## CH₂CCHCCH adsorbed on Al/Cu-terminated η2-CuAl (001) (b < c < a axis convention)
optB88-vdW//rev-vdW-DF2 results
remark: the same calculation in rev-vdW-DF2 missed its lab check on binding energies
harmonic free energy of adsorption at 10 Pa and 200 °C: -1.72 eV
harmonic free energy of adsorption at 10 Pa and 300 °C: -1.40 eV
harmonic free energy of adsorption at 10 Pa and 400 °C: -1.09 eV